Computed values

CrMn$_{2}$O$_{4}$ (P-1); r2SCAN+U; electron effective mass: 2.30 mₑ
MgPd$_{2}$Y (Fm-3m); r²SCAN; imaginary part of the interband dielectric function at 3 eV: 5.1; imaginary part of the interband dielectric function at 5 eV: 5.1
CuMg$_{30}$NbO$_{32}$ (P4/mmm); r²SCAN; r2SCAN band gap without spin-orbit coupling: 0.50 eV
orthorhombic NiO$_{4}$Pr$_{2}$ (Cmce); r2SCAN+U; m$_{e}$*[001]: 0.57 mₑ; electron effective mass along [100]: 0.76 mₑ; effective electron mass in the b direction: 2.7 mₑ
C$_{10}$H$_{6}$Br$_{4}$Cl$_{2}$HgN$_{2}$ (P-4b2); r2SCAN+rVV10; hull distance: 278 meV per atom; atomization energy per atom: 4.45 eV per atom; D$_{calc}$: 3.28 g/cm³; E$_{form}$ (SOC): -0.049 eV per atom
CaNi(CO3)2 (R-3); HSE06; max. abs. magnetic moment per Ni atom (within atomic spheres): 1.75 Bohr magnetons
Al$_{2}$Cu$_{3}$Y (Cmmm); r²SCAN; formation energy: -0.45 eV per atom
Fe$_{6}$LaSn$_{6}$ (P6/mmm); r²SCAN; La-5d N(E$_{F}$) per eV per La atom: 0.52; La-4f N(E$_{F}$) per eV per La atom: 0.075; Fe-3d N(E$_{F}$) per eV per Fe atom: 0.73; Sn-5s N(E$_{F}$) per eV per Sn atom: 0.036; Sn-5p N(E$_{F}$) per eV per Sn atom: 0.17
Au$_{7}$MnPd$_{4}$ (P-1); r²SCAN; logarithmic volume derivative of the magnetic moment: 0.18; hydrostatic bulk modulus: 159 GPa
Ti3P2 (Pnma); r²SCAN; Bader partial charge averaged over Ti sites: 1.24 e; Bader partial charge averaged over P sites: -1.85 e
InAl5 (C2/m); r²SCAN; σ$_{abs}$/V for a small spherical nanoparticle in water at λ = 400–700 nm: 2.3 μm²/μm³; σ$_{abs}$/V for a small spherical nanoparticle in water at λ = 700–1350 nm: 0.74 μm²/μm³
CrPt$_{14}$V (P4/mmm); r²SCAN; smallest platinum–platinum separation d$_{min}$: 2.72 angstrom; V–Pt nearest-neighbor distance: 2.72 angstrom; Cr–Pt nearest-neighbor distance: 2.73 angstrom
Au$_{3}$Hf$_{2}$Ir (P4mm); r²SCAN; formation energy: -0.68 eV per atom
Cu$_{4}$RhZr (F-43m); r²SCAN; unscreened free-carrier plasma energy ħω_p: 3.71 eV; position of the lowest plasmon resonance: 14.11 eV; solar absorptance of an opaque sample: 40 %; luminous transmittance of a 10 nm thick film: 15 %; mean interband ε″ (800–2500 nm): 42
Pt$_{3}$Y$_{2}$Zn (Fmmm); r²SCAN; reflectance at 450 nm: 48 %; reflectance at 550 nm: 48 %; reflectance at 633 nm: 48 %; reflectance at 650 nm: 48 %
LaCmS3 (Pnma); r2SCAN shifted to the HSE06 gap; computed energy difference ΔE (absorption onset minus band gap): 0.72 eV; photon energy hν at the 10 per micron onset of direct absorption: 3.00 eV; α$_{dir}$(589 nm): 0.77 per μm; photovoltaic efficiency limit of a 0.5 μm film from direct optical transitions: 12.9 %